Calculated properties

When an isolated slab with 8 metal-atom layers built from bulk ferroelectric Pca21 ZrO2 in the (011) orientation (P ∥ c, 1 HF(ads) per face, 38 Å² cell) is calculated with r2SCAN+rVV10 (remark: not checked against measurements; it may have no barrier to the lower form; only metastable), the average nearest-neighbour bond length in cation plane 7 starting from the polarisation's positive face is 2.136 Å and the average nearest-neighbour bond length in cation plane 8 starting from the polarisation's positive face is 2.094 Å.
When an isolated slab with 8 metal-atom layers built from bulk ferroelectric Pca21 HfO2 in the (011) orientation (polarization along c, 1 OH⁻ adsorbed on the positive surface and 1 H⁺ on the negative surface per 37 Å² cell) is calculated with r2SCAN+rVV10 (remark: not checked against measurements), the average nearest-neighbour bond length in cation plane 7 starting from the polarisation's positive face is 2.137 Å and the average nearest-neighbour bond length in cation plane 8 starting from the polarisation's positive face is 2.080 Å.
When a free-standing (112) film of 8 cation layers cut from tetragonal (P42/nmc) Hf0.5Zr0.5O2 (indexed on a 3.6 × 3.6 × 5.2 Å cell, Hf and Zr in alternate planes, at -1.5% biaxial strain, bare) is calculated with r2SCAN+rVV10 (remark: not checked against measurements), the average bond length in cation layer 7 from the surface with the higher vacuum level is 2.109 Å and the average bond length in cation layer 8 from the surface with the higher vacuum level is 2.091 Å.
When a freestanding (11-20)-oriented film of wurtzite GaN (P63mc, 10 cation layers thick) (surface loading of 3 HF for every 29 Å² of each face) is calculated with r2SCAN+rVV10 (remark: not checked against measurements; some molecules are loosely bound and turn easily; sensitive to the arrangement of H), the average bond length in cation layer 7 from the surface with the higher vacuum level is 1.946 Å, the average bond length in cation layer 8 from the surface with the higher vacuum level is 1.953 Å, the average bond length in cation layer 9 from the surface with the higher vacuum level is 1.925 Å and the average bond length in cation layer 10 from the surface with the higher vacuum level is 1.916 Å.
We ran r2SCAN+rVV10 on a substrate-free film of 26 cation planes cut parallel to (210) from a halite-type MgO crystal (Fm-3m) (adsorbate-free) (remark: not checked against measurements) and found that its mean nearest-neighbor cation–anion distance in cation layer 7 from the surface (two-face average) is 2.096 Å, its mean nearest-neighbor cation–anion distance in cation layer 8 from the surface (two-face average) is 2.094 Å, its mean nearest-neighbor cation–anion distance in cation layer 9 from the surface (two-face average) is 2.093 Å, its mean nearest-neighbor cation–anion distance in cation layer 10 from the surface (two-face average) is 2.094 Å, its mean nearest-neighbor cation–anion distance in cation layer 11 from the surface (two-face average) is 2.094 Å and its mean nearest-neighbor cation–anion distance in cation layer 12 from the surface (two-face average) is 2.093 Å.